First-principles data

compound; symmetry; functional; field gradient Vzz (V) [×10²¹ V/m²]; field gradient's asymmetry (V); quadrupole coupling size (V) [MHz]; highest NQR line (V) [MHz]
La7VO7Se5; Cmcm; r2SCAN; 10.4; 0.38; 13.0; 2.75